Computed values

With PBEsol with spin-orbit coupling, self-consistent, we obtain for rhombohedral Fe2MnO6Tc (R3) a K (self-consistent PBEsol+SOC) of 0.61 MJ/m³ and a magnetic anisotropy energy (MAE) per magnetic atom from self-consistent PBEsol calculations of 0.102 meV.